DFT results

F6HfLiNa (space group P312) / r2SCAN meta-GGA / crystallographic density D_x 4.942 g/cm3 / avg. NN distance r_NN 2.029 angstrom / unit-cell edge length a 5.155 angstrom / c-axis length 4.707 angstrom / mean bond length between the Hf site and its 6 nearest neighbours 2.000 angstrom
CoCuNi (space group P3m1) / r2SCAN meta-GGA / crystallographic density D_x 9.141 g/cm3 / avg. NN distance r_NN 2.463 angstrom / unit-cell edge length a 2.478 angstrom / c-axis length 6.188 angstrom / minimum pair distance r_min around Ni sites 2.456 angstrom
AsCoNi (space group P4/nmm) / r2SCAN meta-GGA / crystallographic density D_x 8.750 g/cm3 / avg. NN distance r_NN 2.285 angstrom / unit-cell edge length a 3.572 angstrom / c-axis length 5.729 angstrom / minimum pair distance r_min around Ni sites 2.272 angstrom
cadmium nitride (Cd3N2) (space group P-3m1) / r2SCAN meta-GGA / crystallographic density D_x 7.935 g/cm3 / avg. NN distance r_NN 2.334 angstrom / unit-cell edge length a 3.706 angstrom / c-axis length 6.427 angstrom / mean distance between the Cd site and its first-shell neighbors 2.424 angstrom [measured: Cd3N2 (Ia-3): density 7.67 g/cm³]
GeS2Se2W (space group P-3m1) / r2SCAN+rVV10 / crystallographic density D_x 6.559 g/cm3 / avg. NN distance r_NN 2.475 angstrom / unit-cell edge length a 3.383 angstrom / c-axis length 12.22 angstrom / mean bond length between the Ge site and its 6 nearest neighbours 2.398 angstrom
CO2-III (space group Cmce) / HSE06+D3 / crystallographic density D_x 1.606 g/cm3 / avg. NN distance r_NN 1.162 angstrom / c-axis length 6.561 angstrom / minimum pair distance r_min around C sites 1.162 angstrom [measured: CO2 (cubic, Pa-3): density 1.56 g/cm³ (194 K)]
ClH3Sn (space group Cmc21) / HSE06+D3 / crystallographic density D_x 2.748 g/cm3 / avg. NN distance r_NN 1.852 angstrom / unit-cell edge length a 7.914 angstrom / lattice parameter b 5.685 angstrom / c-axis length 8.442 angstrom / mean bond length between the Sn site and its 3 nearest neighbours 1.688 angstrom
AlAsGa2Sb2 (space group C2221) / r2SCAN meta-GGA / crystallographic density D_x 5.008 g/cm3 / avg. NN distance r_NN 2.540 angstrom / unit-cell edge length a 5.996 angstrom / lattice parameter b 17.90 angstrom / c-axis length 5.990 angstrom / mean bond length between the Sb site and its 4 nearest neighbours 2.647 angstrom
Al3BSb7Sc3 (space group R3m) / r2SCAN meta-GGA / crystallographic density D_x 4.209 g/cm3 / avg. NN distance r_NN 2.655 angstrom / unit-cell edge length a 4.331 angstrom / c-axis length 78.61 angstrom / mean bond length between the Sc site and its 4 nearest neighbours 2.824 angstrom
CaPdAg (space group Imma) / DFT (PBEsol) / crystallographic density D_x 7.194 g/cm3 / avg. NN distance r_NN 2.887 angstrom / unit-cell edge length a 5.433 angstrom / lattice parameter b 5.584 angstrom / c-axis length 7.741 angstrom / mean bond length between the Ag site and its 6 nearest neighbours 2.736 angstrom
Cu2In5P4S4Tl (space group I-42m) / HSE06 hybrid DFT / crystallographic density D_x 5.070 g/cm3 / avg. NN distance r_NN 2.467 angstrom / unit-cell edge length a 5.787 angstrom / c-axis length 22.65 angstrom / mean bond length between the Tl site and its 4 nearest neighbours 2.576 angstrom
Ag2CdGeS3Te (space group P1) / HSE06 hybrid DFT / crystallographic density D_x 5.123 g/cm3 / avg. NN distance r_NN 2.397 angstrom / unit-cell edge length a 7.120 angstrom / lattice parameter b 7.274 angstrom / c-axis length 8.241 angstrom
HfMgTi2Sb2 (space group I4mm) / r2SCAN meta-GGA / crystallographic density D_x 7.130 g/cm3 / avg. NN distance r_NN 2.902 angstrom / unit-cell edge length a 4.197 angstrom / c-axis length 14.33 angstrom / mean bond length between the Sb site and its 9 nearest neighbours 2.938 angstrom
AgCaSi2Zn (space group F222), F222 order / r2SCAN meta-GGA / crystallographic density D_x 4.861 g/cm3 / avg. NN distance r_NN 2.577 angstrom / unit-cell edge length a 5.916 angstrom / lattice parameter b 10.47 angstrom / c-axis length 17.84 angstrom
SeTe (space group C2/m) / r2SCAN+D3(BJ) / crystallographic density D_x 5.690 g/cm3 / avg. NN distance r_NN 2.582 angstrom / unit-cell edge length a 6.040 angstrom / lattice parameter b 8.799 angstrom / c-axis length 4.804 angstrom / conventional unit cell angle β 109.2 deg
Al5CuRu4 (space group P4/mmm) / r2SCAN meta-GGA / crystallographic density D_x 7.565 g/cm3 / avg. NN distance r_NN 2.556 angstrom / unit-cell edge length a 3.014 angstrom / c-axis length 14.56 angstrom / mean bond length between the Ru site and its 8 nearest neighbours 2.575 angstrom
Heusler Co2MnSi (space group Fm-3m), +2.4% biaxial strain in the (001) plane / DFT (PBEsol) / crystallographic density D_x 7.598 g/cm3 / avg. NN distance r_NN 2.426 angstrom / minimum first-shell coordination distance d_min of Si 2.426 angstrom / maximum first-shell bond length around silicon 2.426 angstrom / lattice strain Δd/d_0 of the (001) planes -2.461 %
Ca2TiRh3 (space group R-3m) / DFT (PBEsol) / crystallographic density D_x 6.749 g/cm3 / avg. NN distance r_NN 2.677 angstrom / unit-cell edge length a 5.622 angstrom / c-axis length 11.78 angstrom / mean bond length between the Ti site and its 6 nearest neighbours 2.547 angstrom
Al3CePt2 (space group P6/mmm) / DFT (PBEsol) / crystallographic density D_x 9.624 g/cm3 / avg. NN distance r_NN 2.693 angstrom / unit-cell edge length a 5.395 angstrom / c-axis length 4.184 angstrom / mean bond length between the Pt site and its 6 nearest neighbours 2.608 angstrom
LaRuSi2 (space group Cmcm) / r2SCAN meta-GGA / crystallographic density D_x 6.329 g/cm3 / avg. NN distance r_NN 2.591 angstrom / unit-cell edge length a 4.397 angstrom / lattice parameter b 17.18 angstrom / c-axis length 4.115 angstrom / mean bond length between the Ru site and its 5 nearest neighbours 2.436 angstrom
AlCu2Nb (space group P4/mmm) / r2SCAN meta-GGA / crystallographic density D_x 7.431 g/cm3 / avg. NN distance r_NN 2.579 angstrom / unit-cell edge length a 2.837 angstrom / c-axis length 6.857 angstrom / mean bond length between the Cu site and its 12 nearest neighbours 2.708 angstrom
AgAlS2 (space group P-4m2) / DFT (PBEsol) / crystallographic density D_x 3.998 g/cm3 / avg. NN distance r_NN 2.332 angstrom [measured: AgAlS2 (chalcopyrite, I-42d): density 3.94 g/cm³]
Al2LaO6Sc (space group P-3m1) / DFT (PBEsol) / crystallographic density D_x 4.707 g/cm3 / avg. NN distance r_NN 1.932 angstrom / unit-cell edge length a 3.446 angstrom / c-axis length 11.45 angstrom / mean bond length between the Sc site and its 6 nearest neighbours 2.177 angstrom
Cr2Ti3 (space group I4/mmm) / r2SCAN meta-GGA / crystallographic density D_x 5.607 g/cm3 / avg. NN distance r_NN 2.558 angstrom / unit-cell edge length a 3.065 angstrom / c-axis length 15.61 angstrom / mean distance between the Ti site and its first-shell neighbors 2.848 angstrom
AgAl8IrNi2Rh4 (space group Imm2) / r2SCAN meta-GGA / crystallographic density D_x 8.167 g/cm3 / avg. NN distance r_NN 2.548 angstrom / unit-cell edge length a 5.845 angstrom / lattice parameter b 8.511 angstrom / c-axis length 8.542 angstrom / mean bond length between the Ag site and its 8 nearest neighbours 2.627 angstrom
CaZn2Ga (space group R-3m) / r2SCAN meta-GGA / crystallographic density D_x 4.839 g/cm3 / avg. NN distance r_NN 2.698 angstrom / unit-cell edge length a 4.264 angstrom / c-axis length 15.73 angstrom / mean bond length between the Zn site and its 10 nearest neighbours 2.871 angstrom
Ag5Au7O16Sb4 (space group P2) / r2SCAN meta-GGA / crystallographic density D_x 9.491 g/cm3 / avg. NN distance r_NN 2.085 angstrom / unit-cell edge length a 6.711 angstrom / lattice parameter b 7.060 angstrom / c-axis length 9.868 angstrom / conventional unit cell angle β 95.17 deg
Al3Mo5 (space group Imm2) / r2SCAN meta-GGA / crystallographic density D_x 7.628 g/cm3 / avg. NN distance r_NN 2.644 angstrom / unit-cell edge length a 3.341 angstrom / lattice parameter b 4.299 angstrom / c-axis length 17.00 angstrom / mean bond length between the Al site and its 14 nearest neighbours 2.887 angstrom
ordered NaAlAs0.75P0.25 (space group P1) / r2SCAN meta-GGA / crystallographic density D_x 2.759 g/cm3 / avg. NN distance r_NN 2.624 angstrom / unit-cell edge length a 5.267 angstrom / lattice parameter b 7.685 angstrom / c-axis length 8.192 angstrom / mean bond length between the Al site and its 4 nearest neighbours 2.542 angstrom
BiO10Sb2Ta (space group Cm), at 8 GPa / r2SCAN meta-GGA / crystallographic density D_x 7.281 g/cm3 / avg. NN distance r_NN 1.927 angstrom / mean bond length between the Sb site and its 6 nearest neighbours 1.946 angstrom
Al2CuGeO5 (space group P3m1) / r2SCAN+rVV10 / crystallographic density D_x 4.936 g/cm3 / avg. NN distance r_NN 1.983 angstrom / unit-cell edge length a 2.928 angstrom / c-axis length 12.24 angstrom / mean bond length between the Al site and its 3 nearest neighbours 1.811 angstrom
InLu2Si2 (space group Immm) / r2SCAN meta-GGA / crystallographic density D_x 8.464 g/cm3 / avg. NN distance r_NN 2.667 angstrom / unit-cell edge length a 4.152 angstrom / lattice parameter b 5.923 angstrom / c-axis length 8.312 angstrom / mean bond length between the In site and its 4 nearest neighbours 2.743 angstrom